Q: What does optPBE-vdW give for ZrTa3Si4C8 (P1, No. 1) (remark: doubtful: it includes the strain energy of another functional's geometry)?
A: The energy of mixing from TaSiC2 and ZrSiC2 in the Cm structure is -2.825 meV/atom.